formula; system; functional; surface energy [J/m2]
rock salt GdN; (001)-oriented surface, film thickness 9.8 Å; PET-OMat-S (machine-learned potential); 0.79